[HSE06] HfMoN2 (Pnma, orthorhombic), (1 0 0)-oriented surface, 8.1 Å thick (remark: doubtful: it includes the strain energy of another functional's geometry): surface energy σ = 3.35 J/m²
[r2SCAN+D3(BJ)-ATM] AsIrSb (P21/c, monoclinic), (1 0 0)-oriented surface, 11.6 Å thick: surface energy σ = 1.45 J/m²
[PBEsol] C2GeV4Zn (P-6m2, hexagonal), (11-20)-oriented surface, 5.9 Å thick: surface energy σ = 2.83 J/m²
[r²SCAN] Au8Sn (I4/mmm), (001) surface, 6.1 Å film: surface energy σ = 0.91 J/m²
[r2SCAN+SOC] SbSc2Te (P4/mmm, tetragonal), (1 1 0)-oriented surface, 8.7 Å thick (remark: doubtful: it includes the strain energy of another functional's geometry): surface energy σ = 0.47 J/m²
[HSE06] GePt8 (I4/mmm, tetragonal), (1 0 0)-oriented surface, 8.3 Å thick (remark: doubtful: it includes the strain energy of another functional's geometry): surface energy σ = 1.77 J/m²
[SG4] AgFeY3 (P21/m, monoclinic), (0 1 0)-oriented surface, 3.8 Å thick (remark: doubtful: it includes the strain energy of another functional's geometry): surface energy σ = 1.17 J/m²
[WC] CaSc4Zn5 (P4/mmm), (110) surface, 9.5 Å film (remark: doubtful: it includes the strain energy of another functional's geometry): surface energy σ = 1.43 J/m²
[EAM (force field)] Co4Fe3 (I4/mmm, tetragonal), (0 0 1)-oriented surface, 9.8 Å thick: surface energy σ = 2.15 J/m²
[PBEsol] RhAsS (Pmn21), (100) surface, 9.1 Å film: surface energy σ = 1.61 J/m²
[WC] Rb2PdCl3I (Amm2), (110) surface, 8.2 Å film (remark: doubtful: it includes the strain energy of another functional's geometry): surface energy σ = 0.14 J/m²
[HSE06] MgRhScZn (F-43m, cubic), (1 1 0)-oriented surface, 9.0 Å thick (remark: doubtful: it includes the strain energy of another functional's geometry): surface energy σ = 1.21 J/m²
[HISS] BiSb3Te6 (P21/m), (010) surface, 6.4 Å film (remark: doubtful: it includes the strain energy of another functional's geometry): surface energy σ = 0.32 J/m²
[PBEsol+SOC] Fe2GePY (I4mm, tetragonal), (1 0 0)-oriented surface, 3.9 Å thick: surface energy σ = 2.05 J/m²
[r²SCAN] CoMo2Ni2Si4 (P-3m1, trigonal), (11-20)-oriented surface, 3.8 Å thick: surface energy σ = 1.83 J/m²
[r2SCAN+SOC] Ag2Ca3 (P4/mbm, tetragonal), (1 0 0)-oriented surface, 16.0 Å thick: surface energy σ = 0.69 J/m²
[r²SCAN] LaPPt2Sn (P4/nmm, tetragonal), (1 1 0)-oriented surface, 6.7 Å thick: surface energy σ = 1.02 J/m²
[HSE06] Au3Ca2Sr (P4/mmm, tetragonal), (1 0 1)-oriented surface, 10.3 Å thick (remark: doubtful: it includes the strain energy of another functional's geometry): surface energy σ = 0.74 J/m²
[PET-MAD-S 1.6+D3(BJ) (machine-learned potential)] ordered BeHg0.5Zn1.5S3 (C2, monoclinic), (1 0 0)-oriented surface, 16.7 Å thick: surface energy σ = 0.72 J/m²
[PET-MAD-S 1.6 (machine-learned potential)] LuPo2Tl (R-3m, rhombohedral), (11-20)-oriented surface, 4.4 Å thick: surface energy σ = 0.30 J/m²
[PBEsol] AlCuZn2 (I4/mmm, tetragonal), (1 0 0)-oriented surface, 3.8 Å thick: surface energy σ = 1.24 J/m²
[r2SCAN+SOC] B2BaRh2 (I4/mmm, tetragonal), (1 0 1)-oriented surface, 3.7 Å thick (remark: doubtful: it includes the strain energy of another functional's geometry): surface energy σ = 1.44 J/m²
[PBEsol] CdHK2Sb (P21/m, monoclinic), (1 0 0)-oriented surface, 14.1 Å thick: surface energy σ = 0.16 J/m²
[HSE06] Ca2NF (Fd-3m), (001) surface, 4.9 Å film: surface energy σ = 0.62 J/m²